At the PBE level, W2SSe3 [P-3m1] (remark: doubtful: it includes the strain energy of another functional's geometry) shows a formation energy of -0.59 eV per atom.
At the PBEsol level, NaCl-type lithium hydride shows a formation energy of -0.46 eV per atom. In experiments on it, the formation enthalpy is -0.4692 eV/atom (298.15 K).
According to PBE, a sheet of V2Se2Te (remark: doubtful: it includes the strain energy of another functional's geometry) has a formation energy of -0.42 eV per atom.
According to SevenNet-l3i5 (machine-learned potential), Co3PtSiGe3 [Pm] has a formation energy of -0.35 eV per atom.
At the PET-OMat-S (machine-learned potential) level, Cd5Hg3Te8 [Pm] (Pm order with 54% unlike pairs) shows a formation energy of -0.34 eV per atom.
At the r2SCAN level, Ni3Co3Mg2C2 [Pmmm] shows a formation energy of -0.06 eV per atom.
At the PET-OMat-S (machine-learned potential) level, Fe2Pd3Co [Amm2] shows a formation energy of 0.03 eV per atom.
At the BLYP level, Co3Ru3MoTi [P4mm] (remark: doubtful: it includes the strain energy of another functional's geometry) shows a formation energy of -0.07 eV per atom.
According to MACE-MPA-0 (machine-learned potential), SnHf3O8 [P4/mmm] has a formation energy of -3.14 eV per atom.
According to PBE, HfGeSi2O8 [R3m] has a formation energy of -2.60 eV per atom.
At the PET-OMat-S (machine-learned potential) level, Au2La [P6/mmm] shows a formation energy of -0.84 eV per atom.
According to PBEsol, Hg3MgO4 [P3m1] has a formation energy of -0.79 eV per atom.
According to r2SCAN, InBNSb [Cm] (remark: doubtful: it includes the strain energy of another functional's geometry) has a formation energy of 0.16 eV per atom.
According to PBEsol, V2Si3Ge [Amm2] has a formation energy of -0.42 eV per atom.
At the rSCAN level, PtRuHfSi2 [I-4m2] (remark: doubtful: it includes the strain energy of another functional's geometry) shows a formation energy of -0.82 eV per atom.
According to PBEsol, CuInO [P2/c] has a formation energy of -0.46 eV per atom.
At the r2SCAN level, Zr2HfGeO8 [Amm2] (remark: doubtful: it includes the strain energy of another functional's geometry) shows a formation energy of -3.12 eV per atom.
At the PBE level, NbHfC2 [P4/mmm] shows a formation energy of -0.82 eV per atom.
According to PBEsol, AlGa5As6 [R3] has a formation energy of -0.33 eV per atom.
According to TPSS, In8GeSiO16 [P-1] (remark: doubtful: it includes the strain energy of another functional's geometry) has a formation energy of -1.63 eV per atom.
At the r2SCAN+D3(BJ) level, BiSbSe2Te [R3m] (remark: doubtful: it includes the strain energy of another functional's geometry) shows a formation energy of -0.26 eV per atom.
At the optB88-vdW level, Ti2ZrNbO8 [P-4m2] (remark: doubtful: it includes the strain energy of another functional's geometry) shows a formation energy of -3.35 eV per atom.
At the PBEsol level, CdSiCS [P3m1] shows a formation energy of 0.05 eV per atom.
At the MACE-MPA-0 (machine-learned potential) level, In2Ga3N5 [R-3m] shows a formation energy of 0.12 eV per atom.